Compound & Space group & System & Functional & Remark & Defect formation energy [eV] \\
\hline
ScAsS & P4/nmm & neutral Sc vacancy (V_Sc), supercell size: 48 atoms, reference: pure elements & r2SCAN+D3(BJ) & doubtful & 6.97 \\
VRh3 & P63/mmc & neutral interstitial N (N_i), vanadium-rich, 24 atoms/cell & LDA & doubtful: it includes the strain energy of another functional's geometry & -0.02 \\
CsLiZrF6 & P312 & neutral Li self-interstitial (Li_i), supercell size: 27 atoms, reference: pure elements & PBEsol & - & 0.68 \\
HfPtAl & P-62c & neutral Al vacancy (V_Al), supercell size: 36 atoms, reference: pure elements & r2SCAN & - & 2.76 \\